Formula	Case	Method	Remark	Result
AlN with dual cation substitution by B (8.33%) and La (8.33%) in the layered-hexagonal (h-BN-type) phase, layers held planar	fully relaxed, single Al<sub>40</sub>B<sub>4</sub>La<sub>4</sub>N<sub>48</sub> SQS	DFT-LDA	the same calculation in HSE06 missed its lab check	calculated energy gap (counting any defect levels) 2.12 eV
titanium-doped HfO<sub>2</sub> in the polar Pca2_1 phase, Ti on 12.5% of cation sites	(001)-oriented film at 0% epitaxial strain, biaxial, one Hf<sub>28</sub>Ti<sub>4</sub>O<sub>64</sub> special quasirandom structure, uniform switching in which polar layers become spacers and vice versa	HSE06 on r2SCAN+rVV10 geometries	-	calculated energy gap (at the transition state) 4.72 eV
Hf<sub>0.75</sub>Zr<sub>0.25</sub>O<sub>2</sub> with the monoclinic P21/c structure, Gd acceptors on 6.25% of the cation sublattice, O-site vacancies (1.56%) providing charge compensation	fully relaxed, single Hf<sub>23</sub>Zr<sub>7</sub>Gd<sub>2</sub>O<sub>63</sub> SQS	HSE06 on r2SCAN+rVV10 geometries	not checked against measurements; 4f levels left out	calculated energy gap (counting any defect levels) 5.34 eV
SnS-type SiGeSe<sub>2</sub> monolayer, SiSe side up and GeSe side down	relaxed from a polar start	HSE06 on r2SCAN+rVV10 geometries	not checked against measurements; another form is lower than the polar one	calculated energy gap 1.90 eV
polar Pca2₁ phase of HfO<sub>2</sub> with 12.5 cat.% Sc and compensating vacancies on 3.12% of O sites	(001) film, -2% biaxial strain, one Hf<sub>28</sub>Sc<sub>4</sub>O<sub>62</sub> SQS, lowest-barrier unconstrained switching path found, 32 f.u.	HSE06 on r2SCAN+rVV10 geometries	-	calculated energy gap (at the transition state) 5.67 eV